{"compound": "Am3CmZr4O14", "space_group": "#166", "method": "DFT-HSE06", "calculated bandgap [eV]": 3.12}
{"compound": "LaNa3Np2Te6", "space_group": "#12", "method": "DFT-HSE06", "calculated bandgap [eV]": 1.30}
{"compound": "CaGe4In2Ir4", "space_group": "#121", "method": "DFT-HSE06", "calculated bandgap [eV]": 0.33}
{"compound": "AgO6V2", "space_group": "#2", "method": "DFT-HSE06", "calculated bandgap [eV]": 1.62}
{"compound": "Hf2N2O", "space_group": "#1", "method": "DFT-HSE06", "calculated bandgap [eV]": 3.10}
{"compound": "BaBe2Cl8Sr", "space_group": "#148", "method": "DFT-HSE06", "calculated bandgap [eV]": 6.95}
{"compound": "AgBr4Se", "space_group": "#15", "method": "r²SCAN+rVV10", "calculated bandgap [eV]": 0.00}
{"compound": "BaTe2", "space_group": "C2/c", "method": "r²SCAN+rVV10", "calculated bandgap [eV]": 0.55}
{"compound": "Al2B2Na2O7", "space_group": "#9", "method": "DFT-HSE06", "calculated bandgap [eV]": 6.35}
{"compound": "C4H14I6N2Pb", "space_group": "#14", "method": "DFT-HSE06", "calculated bandgap [eV]": 2.82}
{"compound": "CrNi2Se6", "space_group": "#12", "method": "DFT-HSE06", "calculated bandgap [eV]": 0.00}
{"compound": "Dy3LaS6", "space_group": "#11", "method": "DFT-HSE06", "remark": "4f levels left out", "calculated bandgap [eV]": 1.83}
{"compound": "Ag2Cu3F10", "space_group": "#12", "method": "DFT-HSE06", "calculated bandgap [eV]": 0.00}
{"compound": "F5O2V3", "space_group": "#71", "method": "DFT-HSE06", "calculated bandgap [eV]": 2.48}
{"compound": "Ca2GaMnS5", "space_group": "#36", "method": "DFT-HSE06", "calculated bandgap [eV]": 0.69}
{"compound": "nickel pyrovanadate", "space_group": "#14", "method": "DFT-HSE06", "calculated bandgap [eV]": 3.84}
{"compound": "TlFeNpO6", "space_group": "P-31c", "method": "r²SCAN+U", "calculated bandgap [eV]": 1.62}
{"compound": "VNi4Pt4", "space_group": "P1", "method": "DFT-r2SCAN", "calculated bandgap [eV]": 0.00}
{"compound": "AlMg14NiO16", "space_group": "#47", "method": "DFT-HSE06", "calculated bandgap [eV]": 2.57}
{"compound": "F8Pd2Sc", "space_group": "#12", "method": "DFT-HSE06", "calculated bandgap [eV]": 0.00}
{"compound": "Bi2FeHf2Pd", "space_group": "#122", "method": "DFT-HSE06", "calculated bandgap [eV]": 1.02}
{"compound": "Ru3Ti2Y", "space_group": "#123", "method": "DFT-r2SCAN", "calculated bandgap [eV]": 0.00}
{"compound": "Pa2Se5Sr", "space_group": "#140", "method": "DFT-HSE06", "calculated bandgap [eV]": 0.68}
{"compound": "AgCaP", "space_group": "#62", "method": "DFT-HSE06", "calculated bandgap [eV]": 0.88}
{"compound": "Cd2F8Si", "space_group": "#12", "method": "DFT-HSE06", "calculated bandgap [eV]": 6.14}
{"compound": "CeRhSi", "space_group": "#62", "method": "DFT-HSE06", "calculated bandgap [eV]": 0.28}
{"compound": "Pd2Pt5Ta", "space_group": "#139", "method": "DFT-r2SCAN", "calculated bandgap [eV]": 0.00}
{"compound": "LiScHfO4", "space_group": "Imma", "method": "DFT-HSE06", "calculated bandgap [eV]": 5.48}
{"compound": "CsLa3CCl6", "space_group": "C2/m", "method": "DFT-HSE06", "calculated bandgap [eV]": 0.69}
{"compound": "TlZrTaO6", "space_group": "P42nm", "method": "DFT-HSE06", "calculated bandgap [eV]": 3.32}
{"compound": "C8H5Mn2NO8", "space_group": "P-1", "method": "DFT-HSE06", "calculated bandgap [eV]": 2.29}
{"compound": "FePaAsO5", "space_group": "C2/c", "method": "DFT-HSE06", "calculated bandgap [eV]": 3.13}